amorphous indium gallium zinc oxide with an atomic ratio of In:Ga:Zn = 4:1:1, In atom (bonded to 6 O; to 5 O without the defect; 3.32 Å from the defect) at an O vacancy (charge +2; the missing O was bonded to 3 In and 1 Zn; nearest metals In at 2.4 Å, In at 2.6 Å, Zn at 2.6 Å, In at 2.7 Å and In at 3.3 Å); r²SCAN (remark: such values missed their lab check, which had only other elements; a learned potential made the glass); quadrupole coupling C_Q of ¹¹⁵In: 224 MHz; field-gradient asymmetry η: 0.74